First-principles data

Q: What does r²SCAN+rVV10 give for C$_{7}$H$_{5}$BrCl$_{2}$O$_{2}$ (P$\bar{1}$)?
A: The nearest neighbours (H–O) is 0.97 Å, the nearest neighbours (C–H) is 1.08 Å, the nearest neighbours (C–O) is 1.34 Å, the nearest neighbours (C–C) is 1.39 Å, the nearest neighbours (C–Cl) is 1.72 Å and the nearest neighbours (C–Br) is 1.88 Å.

Task: estimate the r2SCAN meta-GGA result for ScGa5 (Cmmm).
Answer: formation energy -0.21 eV/atom